Calculated properties

compound  space group  system  functional  remark  result
ordered Zr₀.₇₅Ti₀.₂₅O₂  No. 121  point defect Bi(Ti)  r2SCAN, against HSE06's band edges  -  defect's donor level, below the conduction-band bottom 2.73 eV; defect's acceptor level, above the valence-band top 2.40 eV; defect's deepest level, from the nearer band edge 2.40 eV; peak of the defect's emission 1.64 eV; defect's classical barrier to capture 0.65 eV
alpha-Ge₃N₄  -  point defect Sn(Ge)  r2SCAN, against HSE06's band edges  -  defect's donor level, below the conduction-band bottom 3.76 eV; defect's deepest level, from the nearer band edge 0.04 eV
moissanite-6H (SiC)  -  point defect As(Si)  a hydrogen-like model (on r2SCAN's band mass)  a hydrogen-like estimate  defect's donor level, below the conduction-band bottom 0.08 eV; defect's deepest level, from the nearer band edge 0.08 eV
SiTeS  P21/c  interstitial Ni  r2SCAN+rVV10, against HSE06's band edges  -  defect's donor level, below the conduction-band bottom 2.18 eV; defect's deepest level, from the nearer band edge 0.49 eV
Al2SiTe  I-42d  interstitial I  r2SCAN, against HSE06's band edges  -  defect's donor level, below the conduction-band bottom 0.46 eV; defect's acceptor level, above the valence-band top 1.13 eV; defect's deepest level, from the nearer band edge 0.46 eV
Zn4Se3S  R3m  interstitial Al  r2SCAN, against HSE06's band edges  -  defect's donor level, below the conduction-band bottom 0.52 eV; defect's acceptor level, above the valence-band top 2.40 eV; defect's deepest level, from the nearer band edge 1.01 eV
YSc₂N₃  No. 164  point defect Pᵢ  a hydrogen-like model (on r2SCAN's band mass)  a hydrogen-like estimate  defect's donor level, below the conduction-band bottom 0.00 eV; defect's deepest level, from the nearer band edge 0.03 eV
Cu2ZnSiTe2S2  C2  Rh on Si's site  r2SCAN, against HSE06's band edges  -  defect's donor level, below the conduction-band bottom 1.17 eV; defect's acceptor level, above the valence-band top 0.99 eV; defect's deepest level, from the nearer band edge 0.79 eV; peak of the defect's emission 0.86 eV; defect's classical barrier to capture 1.39 eV
scheelite-type DyNbO₄  -  point defect Pᵢ  r2SCAN, against HSE06's band edges  4f levels left out  defect's donor level, below the conduction-band bottom 1.71 eV; defect's acceptor level, above the valence-band top 3.75 eV; defect's deepest level, from the nearer band edge 2.25 eV
Mg₃BiSb  No. 156  point defect Hᵢ  r2SCAN, against HSE06's band edges  -  defect's donor level, below the conduction-band bottom 0.27 eV; defect's deepest level, from the nearer band edge 0.15 eV; defect's acceptor level, above the valence-band top 0.15 eV; formation energy of interstitial H⁺ at the valence-band top 1.63 eV
RuSe₂  No. 58  point defect Hᵢ  r2SCAN, against HSE06's band edges  -  defect's donor level, below the conduction-band bottom 0.28 eV; defect's deepest level, from the nearer band edge 0.28 eV; defect's acceptor level, above the valence-band top 1.09 eV; formation energy of interstitial H⁺ at the valence-band top 1.10 eV
Bi7Ta3O18  P1  interstitial Zn  r2SCAN, against HSE06's band edges  -  defect's donor level, below the conduction-band bottom 0.87 eV; defect's deepest level, from the nearer band edge 0.87 eV
Zn6VO4(PO4)3  P1  Fe on P's site  r2SCAN, against HSE06's band edges  -  defect's donor level, below the conduction-band bottom 3.47 eV; defect's acceptor level, above the valence-band top 2.74 eV; defect's deepest level, from the nearer band edge 2.45 eV; peak of the defect's emission 1.65 eV; defect's classical barrier to capture 0.62 eV
Bi₂O₂S  No. 58  point defect Ru(Bi)  r2SCAN, against HSE06's band edges  -  defect's donor level, below the conduction-band bottom 0.48 eV; defect's deepest level, from the nearer band edge 0.51 eV
Ag2ZnGeTe4  I-4  V on Ge's site  r2SCAN+rVV10, against HSE06's band edges  -  defect's donor level, below the conduction-band bottom 0.89 eV; defect's acceptor level, above the valence-band top 0.30 eV; defect's deepest level, from the nearer band edge 0.30 eV; peak of the defect's emission 0.50 eV; defect's classical barrier to capture 0.65 eV
Ag2SiSe3  Cmc21  Zn on Si's site  r2SCAN+rVV10, against HSE06's band edges  -  defect's donor level, below the conduction-band bottom 1.18 eV; defect's acceptor level, above the valence-band top 0.42 eV; defect's deepest level, from the nearer band edge 0.42 eV